DFT results

- 4H-silicon carbide, F–O defect pair (Fᵢ–O_C), 4H polytype, charge 0, spin 1/2, on the quasi-cubic site of C, about Cs symmetry, nucleus: C with 4 Si at 1.84 to 1.89 Å, 1.84 Å from the atom with the most spin, mean of 2 alike: PBEsol on HSE06 geometries isotropic ¹³C hyperfine coupling a 20.2 MHz, axial ¹³C hyperfine coupling b (A∥ = a + 2b) 0.82 MHz, net spin on the atom (in its Voronoi cell) 0.022 electrons